Simulation summary

TASK gives VSn3S3Se5 [No. 6] a net magnetization of 0.08 Bohr magnetons per atom.
r2SCAN meta-GGA predicts that Nb3CrAl2B2 [No. 156] has a calculated VBM–CBM gap of 0.00 eV.